According to one-shot HSE06 on r2SCAN+rVV10 orbitals and geometries, a freestanding ZrO<sub>2</sub> membrane with (201) faces and 8 cation layers, derived from the antipolar orthorhombic Pbca polymorph (indexed on a 10.1 × 5.3 × 5.1 Å cell, bare) (remark: this method missed its lab check; the k-mesh can miss a band edge) has an ionization energy from the bulk VBM averaged over both surfaces of 7.17 eV. According to r2SCAN+rVV10, Pbcn-phase HfO<sub>2</sub> with In and Nb substituting 12.5% and 12.5% of the cations, respectively (stress-free, one quasi-random Hf24In4Nb4O64 cell) (remark: not checked against measurements) has an energy relative to the polar orthorhombic Pca2_1 phase of 28.4 meV per formula unit. According to PBEsol ΔSCF on r2SCAN+rVV10 geometries, a surface N atom (bonded to H and Ga, and to Si of the adsorbate; accepting an H bond from N, donating an H bond to N; 0.1 Å above the adsorbate-free surface's top heavy atom) beside the adsorbed product of the step N-H* + SiMe3(NMe2) → N-SiMe3* + HNMe2 on GaN(10-10) with one NH<sub>2</sub> adsorbed at each top-layer Ga site and one H at each top-layer N site (coverage 1.01 per nm²) (remark: its lab check passed, but had no case like this; the product may have lower forms) has a N 1s core-electron binding energy (CEBE) from the adsorbate-free substrate's vacuum level on a scale anchored to one measured line of 401.38 eV and a nitrogen 1s core-electron binding energy shift (ΔCEBE) from the same level in the substrate of 0.15 eV. According to transition-state theory on RPBE//r2SCAN+rVV10, the etch step (*O)2SiF2 + FNO(g) → (*O)SiF3 + *ONO (FNO breaking the Si-O back bond; once the site has reacted with 1 HF) on a-SiO<sub>2</sub> (4.1 OH/nm²) (at the Si that starts bonded to F at 1.57, F at 1.58, O at 1.60 and O at 1.61 Å, whose 1.61 Å bond breaks, 1.45 nm² cell) (remark: r2SCAN+rVV10 missed its lab check on barriers; a lower path may exist; one patch of a glass that a learned potential made; one site of one small amorphous model; the surface is metastable, as it has a lower form) has a log10 of the forward rate per vacant site (s⁻¹) from the gas at a reactant partial pressure of 1 Torr and 25 °C of -10.9, a log10 of the forward rate per vacant site (s⁻¹) from the gas at a reactant partial pressure of 1 Torr and 250 °C of -5.7, a log10 of the forward rate per vacant site (s⁻¹) from the gas at a reactant partial pressure of 1 Torr and 600 °C of -2.7 and a log₁₀ of the surface reaction rate constant k (s⁻¹) from the adsorbed state at 25 °C of -2.1.